Relaxed structures from a DFT study of F on S's site in free-standing monolayer GeS (puckered)

They can include metastable forms and reference structures, such as a clean host or a free molecule. Learned potentials proposed many of the starting structures, and made any amorphous part.

A slab (FGe50S49, charge +2, net moment 1 μB), relaxed in r2SCAN+rVV10:
100
Lattice="17.6653 0 0 0 23.0312 0 0 0 19" pbc="T T F"
Ge 0.066 22.914 8.007
Ge 0.022 4.647 8.091
Ge 3.545 22.923 8.082
Ge 3.56 4.612 8.155
Ge 7.056 4.592 8.188
Ge 10.538 4.61 8.198
Ge 14.09 4.572 8.167
Ge 7.07 22.952 8.162
Ge 10.604 22.994 8.211
Ge 14.156 0.079 8.264
S 1.763 2.994 8.328
Ge 14.12 9.135 8.332
Ge 3.551 9.212 8.291
Ge 7.067 9.183 8.316
Ge 17.651 9.18 8.308
Ge 3.538 13.747 8.331
Ge 7.097 13.737 8.347
Ge 17.657 13.744 8.336
Ge 3.534 18.326 8.261
Ge 17.649 18.323 8.274
Ge 7.078 18.354 8.29
Ge 10.631 18.379 8.314
Ge 14.155 18.365 8.312
S 5.29 2.981 8.448
S 15.936 2.97 8.38
Ge 10.633 9.112 8.352
Ge 10.614 13.737 8.36
Ge 14.127 13.742 8.36
S 1.77 21.32 8.437
S 8.803 2.981 8.507
S 12.309 2.993 8.469
S 5.303 21.354 8.51
S 15.89 7.536 8.601
S 1.784 7.599 8.556
S 5.297 7.582 8.596
S 8.828 7.562 8.615
S 1.762 16.743 8.627
S 5.314 16.757 8.646
S 8.848 21.38 8.553
S 12.428 21.478 8.618
S 12.398 7.461 8.651
S 1.768 12.147 8.658
S 8.856 12.13 8.691
S 12.365 12.137 8.696
S 15.893 12.14 8.672
S 5.319 12.16 8.673
S 15.889 16.738 8.651
S 8.861 16.795 8.669
S 12.386 16.787 8.678
S 15.933 21.532 8.657
F 0.321 0.716 9.848
S 3.466 0.682 10.369
S 0.048 5.235 10.436
S 7.008 0.67 10.456
S 10.549 0.698 10.504
Ge 1.569 2.128 10.534
S 3.515 5.205 10.493
S 7.041 5.233 10.518
S 10.563 5.224 10.545
S 3.519 19.112 10.55
S 14.139 0.936 10.551
S 14.207 5.048 10.555
S 0.003 9.818 10.628
S 3.539 9.846 10.617
S 7.067 9.828 10.638
S 14.137 9.805 10.643
S 0.004 14.451 10.642
S 3.54 14.46 10.632
S 7.086 14.473 10.645
S 0.005 19.086 10.566
S 7.065 19.128 10.575
S 14.167 19.145 10.608
S 10.63 19.16 10.601
Ge 5.244 2.282 10.749
Ge 15.7 2.729 10.699
S 10.617 9.783 10.663
S 10.609 14.475 10.659
S 14.134 14.454 10.665
Ge 8.758 2.27 10.816
Ge 12.222 2.384 10.81
Ge 1.792 6.846 10.837
Ge 1.752 20.711 10.793
Ge 5.284 20.718 10.844
Ge 12.37 6.732 10.92
Ge 5.272 6.812 10.882
Ge 8.792 6.834 10.908
Ge 15.938 6.776 10.873
Ge 1.766 16.059 10.946
Ge 8.834 20.734 10.877
Ge 12.403 20.752 10.923
Ge 1.763 11.435 10.96
Ge 5.304 11.437 10.974
Ge 8.852 11.399 10.988
Ge 12.376 11.404 10.993
Ge 15.9 11.419 10.971
Ge 5.305 16.06 10.955
Ge 8.848 16.073 10.975
Ge 12.383 16.066 10.986
Ge 15.905 16.054 10.967
Ge 15.95 20.703 10.95

A slab (FGe50S49, charge +1), relaxed in r2SCAN+rVV10:
100
Lattice="17.6653 0 0 0 23.0312 0 0 0 19" pbc="T T F"
Ge 0.069 22.905 8.012
Ge 0.027 4.641 8.087
Ge 3.551 22.927 8.1
Ge 3.563 4.607 8.159
Ge 7.058 4.597 8.195
Ge 10.531 4.614 8.202
Ge 14.086 4.572 8.168
Ge 7.07 22.957 8.181
Ge 10.596 22.994 8.221
Ge 14.149 0.075 8.266
S 1.763 2.983 8.32
Ge 14.119 9.135 8.335
Ge 3.554 9.217 8.3
Ge 7.062 9.194 8.328
Ge 17.652 9.179 8.314
Ge 3.538 18.326 8.288
Ge 17.65 18.322 8.298
Ge 7.078 18.359 8.315
Ge 10.627 18.383 8.336
Ge 14.152 18.364 8.331
S 5.292 2.972 8.438
S 12.308 2.989 8.448
S 15.935 2.965 8.358
Ge 10.631 9.12 8.361
Ge 7.097 13.747 8.374
Ge 10.611 13.743 8.383
Ge 14.125 13.742 8.381
Ge 17.658 13.746 8.36
Ge 3.539 13.754 8.358
S 1.771 21.316 8.439
S 8.803 2.974 8.495
S 1.784 7.592 8.544
S 5.301 21.349 8.509
S 8.846 21.369 8.546
S 12.399 7.455 8.633
S 15.89 7.529 8.588
S 5.295 7.574 8.585
S 8.827 7.561 8.597
S 1.76 16.739 8.636
S 12.427 21.471 8.608
S 1.766 12.142 8.661
S 8.856 12.122 8.691
S 12.366 12.13 8.697
S 15.893 12.134 8.673
S 5.317 12.155 8.674
S 5.312 16.747 8.654
S 15.889 16.734 8.657
S 8.862 16.785 8.672
S 12.388 16.78 8.682
S 15.933 21.527 8.651
F 0.319 0.708 9.85
S 3.465 0.681 10.385
S 0.047 5.227 10.426
S 7.01 0.667 10.475
S 10.552 0.694 10.512
S 14.139 0.933 10.55
Ge 1.572 2.128 10.527
S 3.513 5.195 10.492
S 7.042 5.229 10.524
S 10.563 5.222 10.547
S 14.209 5.038 10.551
S 0.001 9.804 10.631
S 3.537 9.833 10.626
S 14.137 9.792 10.643
S 0.003 19.088 10.587
S 3.516 19.111 10.576
S 7.064 19.121 10.601
S 14.169 19.148 10.624
S 10.632 19.156 10.622
Ge 5.25 2.291 10.741
Ge 15.703 2.721 10.674
S 7.065 9.817 10.65
S 10.619 9.769 10.671
S 0.002 14.443 10.664
S 14.135 14.446 10.684
S 3.536 14.452 10.66
S 7.087 14.462 10.673
S 10.611 14.466 10.68
Ge 8.76 2.279 10.807
Ge 12.219 2.388 10.788
Ge 1.793 6.843 10.819
Ge 1.754 20.713 10.795
Ge 5.289 20.724 10.847
Ge 12.369 6.736 10.898
Ge 5.272 6.816 10.868
Ge 8.789 6.844 10.888
Ge 15.938 6.771 10.854
Ge 8.832 20.743 10.874
Ge 15.947 20.71 10.946
Ge 12.398 20.76 10.916
Ge 1.764 11.429 10.956
Ge 5.303 11.439 10.97
Ge 8.85 11.399 10.984
Ge 12.375 11.399 10.987
Ge 15.9 11.41 10.965
Ge 1.766 16.057 10.953
Ge 5.307 16.062 10.963
Ge 8.848 16.08 10.979
Ge 12.38 16.067 10.988
Ge 15.903 16.052 10.97

A slab (FGe50S49, charge +1), relaxed in r2SCAN+rVV10:
100
Lattice="17.6653 0 0 0 23.0312 0 0 0 19" pbc="T T F"
Ge 17.532 22.677 7.791
Ge 14.048 22.721 8.029
S 15.959 3.157 8.317
Ge 0.099 4.745 8.329
Ge 14.099 4.729 8.328
S 15.838 21.093 8.303
Ge 10.57 22.955 8.28
Ge 3.586 4.56 8.405
Ge 7.112 4.594 8.413
Ge 10.6 4.612 8.358
Ge 0.03 18.252 8.378
Ge 14.096 18.257 8.381
Ge 7.031 23.027 8.406
Ge 3.458 0.125 8.476
S 12.42 3.018 8.499
Ge 0.029 9.211 8.523
Ge 10.597 9.189 8.529
Ge 14.125 9.218 8.499
Ge 0.014 13.73 8.539
Ge 14.121 13.738 8.53
Ge 10.56 18.324 8.463
Ge 3.501 18.357 8.49
Ge 7.026 18.387 8.51
Ge 7.068 9.133 8.567
Ge 3.573 9.174 8.562
Ge 3.554 13.733 8.582
Ge 7.054 13.743 8.589
Ge 10.565 13.747 8.569
S 12.292 21.261 8.567
S 1.725 2.978 8.696
S 5.342 2.965 8.704
S 8.868 2.965 8.651
S 15.896 16.696 8.746
S 8.791 21.395 8.693
S 5.3 7.497 8.84
S 8.853 7.543 8.812
S 1.795 7.578 8.811
S 12.376 7.58 8.777
S 15.907 7.604 8.751
S 1.794 16.69 8.806
S 12.32 16.704 8.808
S 5.196 21.504 8.779
S 1.659 21.573 8.832
S 1.784 12.128 8.88
S 5.31 12.124 8.914
S 8.811 12.13 8.901
S 12.343 12.148 8.864
S 15.9 12.135 8.851
S 5.269 16.79 8.872
S 8.777 16.771 8.857
Ge 16.426 1.279 9.546
S 14.351 0.595 10.305
S 10.745 0.681 10.556
S 7.126 0.69 10.706
S 3.515 5.146 10.749
S 10.656 5.179 10.698
S 14.167 5.202 10.664
S 17.647 5.251 10.671
S 17.636 19.049 10.652
S 10.59 19.122 10.74
S 14.144 19.099 10.655
Ge 15.913 20.703 10.704
S 3.47 0.883 10.776
Ge 12.57 2.281 10.758
S 7.117 5.194 10.751
S 0.003 9.822 10.844
S 10.607 9.816 10.85
S 14.132 9.834 10.823
S 17.657 14.448 10.836
S 14.125 14.455 10.826
S 3.46 19.173 10.773
S 7.02 19.189 10.785
S 3.544 9.808 10.876
S 7.07 9.777 10.882
S 3.532 14.451 10.882
S 7.047 14.478 10.886
S 10.573 14.467 10.869
Ge 12.377 20.711 10.926
F 17.332 1.844 10.997
Ge 5.408 2.342 11.036
Ge 8.955 2.269 10.954
Ge 1.932 2.744 11.033
Ge 15.884 6.857 11.027
Ge 8.83 20.763 11.023
Ge 1.754 6.822 11.083
Ge 5.34 6.771 11.112
Ge 8.9 6.793 11.091
Ge 12.401 6.8 11.055
Ge 1.758 16.058 11.131
Ge 12.354 16.065 11.128
Ge 15.892 16.068 11.085
Ge 1.645 20.695 11.103
Ge 5.235 20.788 11.078
Ge 1.774 11.426 11.18
Ge 5.316 11.407 11.209
Ge 8.83 11.404 11.195
Ge 12.365 11.439 11.163
Ge 15.898 11.44 11.154
Ge 5.278 16.081 11.182
Ge 8.812 16.088 11.17

A slab (FGe50S49, charge +1), relaxed in r2SCAN+rVV10:
100
Lattice="17.6653 0 0 0 23.0312 0 0 0 19" pbc="T T F"
Ge 14.084 4.632 7.898
Ge 0.04 4.665 7.852
S 15.92 3.04 7.957
Ge 3.583 4.525 8.024
Ge 10.603 4.549 7.985
Ge 7.136 4.565 8.04
Ge 0.02 9.188 8.023
Ge 10.6 9.188 8.022
Ge 14.11 9.217 7.99
Ge 3.557 9.138 8.055
Ge 7.038 9.106 8.065
Ge 7.043 13.74 8.095
Ge 10.549 13.746 8.079
Ge 0.006 13.773 8.126
Ge 3.529 13.756 8.127
Ge 14.125 13.778 8.098
Ge 14.173 22.867 8.144
Ge 14.108 18.327 8.214
Ge 3.49 18.381 8.205
Ge 7.016 18.418 8.185
Ge 10.571 18.378 8.168
Ge 7.049 23.026 8.216
Ge 10.631 22.957 8.164
S 1.721 2.95 8.318
S 12.395 2.954 8.259
S 1.783 7.541 8.321
S 8.843 7.549 8.316
S 12.371 7.574 8.292
S 15.887 7.597 8.251
Ge -0.002 18.404 8.331
Ge 3.47 0.179 8.378
S 8.867 2.934 8.382
S 5.356 2.956 8.384
S 5.27 7.448 8.365
S 1.765 12.142 8.398
S 5.286 12.131 8.402
S 8.794 12.107 8.375
S 12.346 12.167 8.362
S 15.898 12.16 8.378
S 12.32 16.727 8.431
S 1.744 16.769 8.543
S 5.266 16.788 8.47
S 8.781 16.806 8.464
S 15.913 16.763 8.52
S 8.817 21.404 8.517
S 12.388 21.339 8.552
S 5.186 21.531 8.627
S 15.905 21.298 8.762
S 1.645 21.658 8.836
Ge 17.444 22.915 9.39
Ge 16.282 2.174 10.107
S 14.171 5.224 10.223
S 17.608 5.284 10.184
S 14.318 0.84 10.335
S 10.639 5.262 10.289
S 10.6 9.824 10.339
S 14.122 9.843 10.312
S 17.658 9.813 10.339
S 10.716 0.727 10.429
S 3.468 5.123 10.377
S 7.119 5.278 10.353
S 3.53 9.798 10.361
S 7.047 9.769 10.373
S 3.533 14.404 10.444
S 7.043 14.425 10.404
S 10.548 14.406 10.39
S 14.106 14.412 10.418
S 7.13 0.736 10.501
Ge 15.863 6.898 10.541
S 17.659 14.397 10.453
S 14.036 18.889 10.539
S 3.521 19.063 10.51
S 7.023 19.117 10.5
S 10.557 19.052 10.492
S 3.52 1.053 10.635
Ge 12.463 2.416 10.596
Ge 1.713 6.845 10.605
Ge 12.411 6.85 10.587
Ge 8.901 6.897 10.625
Ge 8.941 2.325 10.722
Ge 1.955 2.873 10.664
Ge 5.326 6.821 10.656
Ge 1.762 11.413 10.686
Ge 5.295 11.403 10.695
Ge 8.813 11.403 10.673
Ge 12.357 11.448 10.659
Ge 15.891 11.434 10.668
Ge 8.801 16.024 10.748
Ge 12.317 16.005 10.732
S 17.656 19.025 10.69
Ge 5.486 2.468 10.753
Ge 1.764 15.99 10.821
Ge 5.285 16.024 10.761
Ge 15.883 15.99 10.802
Ge 8.816 20.692 10.814
Ge 12.35 20.592 10.85
Ge 5.254 20.692 10.884
Ge 15.754 20.462 11.084
Ge 1.779 20.597 11.099
F 17.531 22.524 11.148

A slab (FGe50S49, net moment 1 μB), relaxed in r2SCAN+rVV10:
100
Lattice="17.6653 0 0 0 23.0312 0 0 0 19" pbc="T T F"
Ge 0.122 22.821 8.023
Ge 3.568 22.916 8.187
Ge 14.208 0.012 8.318
Ge 3.492 4.531 8.341
Ge 7.033 4.529 8.343
Ge 14.063 4.619 8.298
Ge 17.614 4.614 8.252
Ge 14.096 9.188 8.349
Ge 17.659 9.176 8.341
Ge 0.002 13.751 8.33
Ge 3.548 13.756 8.34
Ge 14.119 13.752 8.348
Ge 0.005 18.31 8.255
Ge 3.571 18.33 8.266
Ge 7.099 18.369 8.319
Ge 10.63 18.392 8.338
Ge 14.158 18.369 8.312
Ge 7.097 22.976 8.284
Ge 10.636 23.013 8.317
Ge 10.58 4.542 8.35
Ge 3.534 9.148 8.357
Ge 7.039 9.126 8.375
Ge 10.547 9.167 8.366
Ge 7.074 13.768 8.365
Ge 10.594 13.763 8.367
S 1.831 21.211 8.368
S 1.66 2.949 8.549
S 5.347 21.336 8.531
S 5.25 2.917 8.596
S 8.812 2.929 8.632
S 12.366 2.953 8.637
S 15.859 3.027 8.597
S 1.755 7.556 8.644
S 12.328 7.577 8.645
S 15.874 7.583 8.631
S 15.893 12.149 8.647
S 1.774 12.152 8.645
S 1.79 16.73 8.58
S 5.34 16.744 8.629
S 15.893 16.723 8.603
S 8.877 21.384 8.601
S 12.433 21.427 8.606
S 15.967 21.395 8.566
S 5.271 7.513 8.674
S 8.804 7.527 8.673
S 12.352 12.146 8.667
S 5.312 12.154 8.665
S 8.83 12.156 8.678
S 8.871 16.775 8.652
S 12.391 16.78 8.653
F 0.397 0.413 9.872
S 3.423 0.558 10.473
S 0.031 19.028 10.539
S 7.028 0.618 10.59
S 10.623 0.646 10.62
S 14.258 0.68 10.614
S 3.476 5.18 10.649
S 14.102 5.283 10.613
S 17.632 5.259 10.576
S 17.659 9.857 10.645
S 0.011 14.463 10.624
S 3.546 14.468 10.634
S 14.137 14.455 10.646
S 3.547 19.079 10.555
S 7.089 19.097 10.605
S 10.648 19.12 10.625
S 14.192 19.118 10.603
Ge 1.372 2.019 10.703
S 7.028 5.189 10.652
S 10.581 5.23 10.652
S 7.05 9.838 10.672
S 10.577 9.847 10.672
S 3.526 9.851 10.655
S 14.119 9.856 10.657
S 7.083 14.478 10.662
S 10.613 14.477 10.664
Ge 1.773 20.679 10.726
Ge 5.307 20.707 10.849
Ge 5.175 2.163 10.876
Ge 8.812 2.222 10.928
Ge 12.443 2.24 10.94
Ge 15.916 2.459 10.889
Ge 1.744 6.836 10.935
Ge 12.329 6.872 10.944
Ge 15.874 6.878 10.925
Ge 1.764 11.463 10.947
Ge 1.778 16.079 10.897
Ge 5.311 16.082 10.936
Ge 15.907 16.067 10.914
Ge 8.86 20.712 10.907
Ge 12.425 20.736 10.903
Ge 15.99 20.685 10.869
Ge 5.256 6.787 10.967
Ge 8.794 6.808 10.968
Ge 5.293 11.455 10.965
Ge 8.813 11.452 10.977
Ge 12.347 11.457 10.968
Ge 15.892 11.464 10.95
Ge 8.85 16.091 10.955
Ge 12.386 16.079 10.953

A slab (FGe50S49, net moment 1 μB), relaxed in r2SCAN+rVV10:
100
Lattice="17.6653 0 0 0 23.0312 0 0 0 19" pbc="T T F"
Ge 0.026 22.81 8.014
Ge 17.655 4.656 8.191
Ge 0.002 18.307 8.223
Ge 3.5 22.943 8.192
Ge 14.185 22.967 8.216
Ge 7.06 4.534 8.331
Ge 10.601 4.535 8.335
Ge 3.548 4.586 8.285
Ge 14.1 4.599 8.286
Ge -0.001 9.191 8.33
Ge 3.558 9.175 8.347
Ge 14.104 9.181 8.347
Ge 0.001 13.755 8.321
Ge 3.553 13.757 8.343
Ge 14.114 13.756 8.345
Ge 3.56 18.339 8.273
Ge 14.118 18.347 8.282
Ge 7.075 18.373 8.331
Ge 10.603 18.378 8.335
Ge 7.063 23.003 8.298
Ge 10.615 23.009 8.304
Ge 7.076 9.142 8.376
Ge 10.578 9.149 8.376
Ge 7.079 13.762 8.376
Ge 10.59 13.761 8.376
S 1.806 21.229 8.374
S 15.887 21.265 8.411
S 1.713 3.007 8.494
S 15.928 3.02 8.508
S 5.266 2.936 8.581
S 8.83 2.926 8.626
S 12.393 2.94 8.595
S 1.774 7.581 8.618
S 15.887 7.584 8.618
S 1.776 12.153 8.64
S 15.891 12.153 8.641
S 1.789 16.725 8.572
S 5.326 16.746 8.641
S 15.88 16.724 8.576
S 12.352 16.754 8.646
S 5.297 21.389 8.567
S 8.84 21.401 8.604
S 12.389 21.404 8.581
S 5.3 7.539 8.656
S 8.829 7.522 8.676
S 12.356 7.549 8.654
S 8.833 12.148 8.688
S 12.351 12.148 8.672
S 5.316 12.15 8.671
S 8.84 16.775 8.665
F 0.07 0.304 9.79
S 3.343 0.644 10.482
S 14.322 0.662 10.509
S 17.662 5.268 10.527
S 0.006 19.037 10.498
S 7.017 0.646 10.602
S 10.644 0.65 10.609
S 3.503 5.215 10.606
S 7.047 5.196 10.641
S 10.61 5.204 10.644
S 14.149 5.234 10.609
S 0 9.858 10.634
S 0.003 14.47 10.612
S 3.537 14.466 10.637
S 14.133 14.464 10.64
S 3.52 19.086 10.561
S 7.06 19.116 10.616
S 10.619 19.121 10.62
S 14.16 19.094 10.569
Ge 1.549 2.323 10.729
S 7.065 9.835 10.678
S 10.596 9.836 10.679
S 3.534 9.853 10.651
S 14.131 9.853 10.653
S 7.074 14.47 10.674
S 10.599 14.47 10.674
Ge 1.736 20.698 10.716
Ge 15.949 20.7 10.744
Ge 16.057 2.384 10.765
Ge 5.162 2.206 10.871
Ge 8.829 2.233 10.926
Ge 12.493 2.216 10.889
Ge 5.285 6.812 10.946
Ge 12.367 6.829 10.945
Ge 1.765 6.858 10.904
Ge 15.896 6.865 10.906
Ge 1.768 11.468 10.942
Ge 15.898 11.468 10.942
Ge 1.77 16.085 10.888
Ge 5.301 16.079 10.945
Ge 12.372 16.078 10.948
Ge 15.901 16.084 10.891
Ge 5.268 20.713 10.874
Ge 8.837 20.724 10.907
Ge 12.41 20.718 10.884
Ge 8.826 6.796 10.967
Ge 8.83 11.444 10.986
Ge 5.304 11.454 10.97
Ge 12.359 11.453 10.971
Ge 8.837 16.085 10.968

A slab (FGe50S49, net moment 1 μB), relaxed in r2SCAN+rVV10:
100
Lattice="17.6653 0 0 0 23.0312 0 0 0 19" pbc="T T F"
Ge 0.121 22.838 8.024
Ge 0.003 18.322 8.249
Ge 3.565 22.926 8.181
Ge 14.207 0.026 8.311
Ge 3.49 4.549 8.332
Ge 7.033 4.542 8.334
Ge 10.58 4.554 8.346
Ge 14.062 4.638 8.303
Ge 17.613 4.637 8.253
Ge 17.659 9.192 8.347
Ge 0.001 13.762 8.33
Ge 3.546 13.768 8.336
Ge 14.119 13.762 8.347
Ge 3.568 18.34 8.254
Ge 7.098 18.382 8.305
Ge 10.631 18.404 8.325
Ge 14.158 18.378 8.303
Ge 7.096 22.99 8.271
Ge 10.639 23.027 8.31
Ge 7.038 9.14 8.375
Ge 3.533 9.164 8.361
Ge 10.545 9.183 8.367
Ge 14.097 9.204 8.352
Ge 7.073 13.781 8.359
Ge 10.594 13.773 8.361
S 1.829 21.225 8.367
S 1.659 2.967 8.536
S 5.345 21.349 8.521
S 5.248 2.932 8.587
S 8.812 2.941 8.625
S 12.369 2.968 8.635
S 15.861 3.047 8.594
S 1.755 7.573 8.649
S 12.327 7.593 8.643
S 15.874 7.599 8.635
S 1.773 12.164 8.647
S 1.788 16.739 8.572
S 15.893 16.733 8.595
S 5.339 16.757 8.616
S 8.871 16.789 8.639
S 12.39 16.79 8.643
S 8.877 21.398 8.586
S 12.435 21.439 8.6
S 15.97 21.41 8.561
S 5.271 7.529 8.678
S 8.804 7.542 8.673
S 5.311 12.168 8.664
S 8.828 12.169 8.675
S 12.351 12.157 8.668
S 15.892 12.16 8.651
F 0.398 0.428 9.874
S 3.425 0.571 10.466
S 0.029 19.038 10.533
S 3.546 19.087 10.542
S 7.028 0.629 10.577
S 10.624 0.657 10.613
S 14.26 0.695 10.606
S 3.474 5.19 10.643
S 7.028 5.199 10.646
S 10.581 5.242 10.648
S 14.101 5.301 10.619
S 17.632 5.273 10.58
S 0.01 14.477 10.623
S 3.545 14.484 10.629
S 14.136 14.469 10.644
S 7.089 19.109 10.592
S 10.648 19.134 10.612
S 14.192 19.128 10.594
Ge 1.374 2.038 10.694
S 3.526 9.866 10.66
S 7.049 9.853 10.672
S 10.575 9.861 10.674
S 14.118 9.868 10.662
S 17.659 9.871 10.651
S 7.083 14.496 10.655
S 10.611 14.491 10.657
Ge 1.773 20.686 10.725
Ge 5.306 20.716 10.839
Ge 5.177 2.175 10.867
Ge 8.812 2.232 10.92
Ge 12.446 2.251 10.937
Ge 15.91 2.482 10.889
Ge 1.744 6.847 10.939
Ge 12.325 6.89 10.941
Ge 15.874 6.895 10.929
Ge 1.778 16.094 10.892
Ge 5.31 16.101 10.925
Ge 8.85 16.108 10.944
Ge 12.384 16.092 10.945
Ge 15.907 16.083 10.908
Ge 8.858 20.727 10.892
Ge 12.425 20.747 10.897
Ge 15.988 20.695 10.865
Ge 5.255 6.793 10.968
Ge 8.793 6.819 10.966
Ge 1.764 11.479 10.951
Ge 5.293 11.471 10.966
Ge 8.811 11.468 10.976
Ge 12.346 11.471 10.97
Ge 15.891 11.477 10.955

A slab (FGe50S49, charge +1), relaxed in HSE06:
100
Lattice="17.7165 0 0 0 23.2662 0 0 0 19" pbc="T T F"
Ge 0.07 23.123 8.027
Ge 14.107 4.64 8.141
Ge 0.022 4.707 8.069
Ge 3.575 4.668 8.132
Ge 3.559 23.154 8.101
Ge 7.073 4.651 8.168
Ge 10.548 4.671 8.176
Ge 3.558 9.31 8.246
Ge 7.091 23.199 8.181
Ge 10.633 23.249 8.236
Ge 14.198 0.101 8.304
S 15.961 3.045 8.342
S 1.767 3.052 8.304
Ge 10.657 9.212 8.308
Ge 14.154 9.218 8.288
Ge 7.079 9.293 8.271
Ge 17.696 9.266 8.264
Ge 3.546 13.891 8.3
Ge 7.114 13.884 8.314
Ge 10.641 13.878 8.327
Ge 14.165 13.879 8.329
Ge 17.706 13.883 8.307
Ge 3.548 18.519 8.269
Ge 17.701 18.512 8.284
Ge 7.101 18.555 8.294
Ge 10.659 18.576 8.316
Ge 14.192 18.554 8.318
S 5.303 3.03 8.422
S 12.331 3.05 8.432
S 8.82 3.03 8.483
S 1.783 7.683 8.501
S 5.307 7.674 8.536
S 1.779 21.541 8.46
S 5.32 21.586 8.512
S 12.425 7.545 8.598
S 15.931 7.613 8.55
S 8.846 7.658 8.55
S 1.768 12.279 8.603
S 5.328 12.29 8.613
S 8.878 12.26 8.633
S 12.401 12.265 8.642
S 15.937 12.27 8.62
S 1.765 16.928 8.608
S 5.33 16.941 8.621
S 15.935 16.924 8.634
S 8.887 16.977 8.643
S 8.877 21.621 8.553
S 12.469 21.734 8.642
S 12.422 16.97 8.655
S 15.975 21.774 8.703
F 0.344 0.756 9.832
S 3.481 0.72 10.369
S 0.043 5.308 10.402
S 7.026 0.705 10.462
S 10.576 0.748 10.514
Ge 1.591 2.176 10.508
S 14.236 5.123 10.521
S 3.525 5.292 10.456
S 7.056 5.32 10.486
S 10.58 5.309 10.514
S 14.168 1.02 10.566
S 7.082 9.939 10.586
S 10.643 9.892 10.61
S 14.174 9.908 10.586
S 17.715 9.921 10.571
S 3.543 9.952 10.563
S 0.002 14.594 10.608
S 3.547 14.604 10.598
S 7.105 14.614 10.608
S 10.639 14.616 10.62
S 14.174 14.597 10.628
S 0.007 19.279 10.576
S 3.536 19.304 10.557
S 7.09 19.328 10.577
S 14.203 19.338 10.611
S 10.661 19.361 10.599
Ge 5.266 2.332 10.72
Ge 15.724 2.823 10.662
Ge 8.774 2.325 10.792
Ge 12.234 2.461 10.774
Ge 1.796 6.933 10.775
Ge 5.287 6.915 10.818
Ge 8.805 6.938 10.839
Ge 15.978 6.854 10.815
Ge 1.769 20.895 10.805
Ge 5.309 20.923 10.838
Ge 12.387 6.824 10.863
Ge 1.765 11.547 10.893
Ge 8.871 11.521 10.921
Ge 12.408 11.516 10.926
Ge 15.942 11.526 10.905
Ge 5.314 11.559 10.904
Ge 1.772 16.204 10.911
Ge 5.323 16.211 10.916
Ge 8.872 16.225 10.934
Ge 12.413 16.212 10.947
Ge 15.949 16.196 10.933
Ge 8.86 20.949 10.867
Ge 12.433 20.953 10.928
Ge 15.991 20.881 10.973

A slab (FGe50S49, charge +1), relaxed in HSE06:
100
Lattice="17.7165 0 0 0 23.2662 0 0 0 19" pbc="T T F"
Ge 0.051 4.704 7.792
Ge 14.144 4.67 7.826
S 15.986 3.074 7.926
Ge 10.647 4.603 7.914
Ge 0.029 9.281 7.918
Ge 10.638 9.29 7.913
Ge 14.162 9.316 7.883
Ge 3.61 4.581 7.96
Ge 7.172 4.621 7.97
Ge 3.574 9.227 7.956
Ge 7.064 9.204 7.961
Ge 0.009 13.923 8.043
Ge 3.543 13.901 8.046
Ge 7.063 13.886 8.017
Ge 10.583 13.895 7.999
Ge 14.167 13.927 8.014
S 15.942 7.693 8.15
Ge 10.594 18.574 8.144
Ge 14.217 23.087 8.146
Ge 7.07 0.021 8.233
S 12.441 3.011 8.209
S 1.794 7.629 8.224
S 8.878 7.65 8.214
S 12.415 7.677 8.183
Ge 14.142 18.522 8.188
Ge 3.501 18.581 8.183
Ge 7.034 18.613 8.163
Ge 10.665 23.195 8.166
S 1.749 3.012 8.289
S 5.389 3.016 8.339
S 8.907 2.996 8.335
S 5.296 7.542 8.275
S 1.772 12.288 8.304
S 5.302 12.272 8.311
S 8.823 12.255 8.285
S 12.386 12.312 8.267
S 15.948 12.308 8.281
Ge 17.709 18.604 8.311
Ge 3.473 0.227 8.42
S 12.349 16.922 8.388
S 5.278 16.985 8.439
S 8.801 16.997 8.428
S 1.747 16.97 8.504
S 15.956 16.958 8.476
S 8.837 21.658 8.539
S 12.418 21.573 8.573
S 5.193 21.812 8.672
S 15.948 21.524 8.798
S 1.64 21.937 8.903
Ge 17.466 23.142 9.456
Ge 16.332 2.218 10.087
S 14.215 5.327 10.134
S 17.667 5.371 10.108
S 10.684 5.363 10.201
S 10.638 9.943 10.226
S 17.714 9.93 10.227
S 14.17 9.961 10.2
S 14.359 0.894 10.303
S 3.492 5.219 10.301
S 7.156 5.378 10.269
S 3.543 9.913 10.253
S 7.074 9.886 10.263
S 7.062 14.57 10.328
S 10.581 14.554 10.31
S 14.146 14.561 10.334
S 10.758 0.793 10.406
Ge 15.916 6.996 10.44
S 17.71 14.548 10.37
S 3.542 14.552 10.363
S 7.169 0.818 10.496
Ge 12.51 2.48 10.548
Ge 1.722 6.942 10.508
Ge 8.944 7.002 10.523
Ge 12.457 6.958 10.479
S 14.064 19.069 10.517
S 10.577 19.244 10.47
S 3.529 19.271 10.49
S 7.039 19.32 10.477
S 3.556 1.173 10.648
Ge 1.995 3.001 10.637
Ge 5.364 6.926 10.566
Ge 1.77 11.529 10.581
Ge 5.313 11.515 10.594
Ge 8.846 11.519 10.571
Ge 12.4 11.565 10.553
Ge 15.943 11.551 10.56
Ge 8.988 2.402 10.68
Ge 5.533 2.57 10.715
Ge 15.927 16.133 10.739
Ge 5.299 16.164 10.709
Ge 8.826 16.163 10.694
Ge 12.354 16.15 10.671
S 17.702 19.208 10.673
Ge 1.768 16.133 10.762
Ge 8.837 20.886 10.816
Ge 12.376 20.771 10.853
Ge 5.269 20.888 10.898
Ge 15.789 20.628 11.098
Ge 1.773 20.778 11.119
F 17.54 22.733 11.208
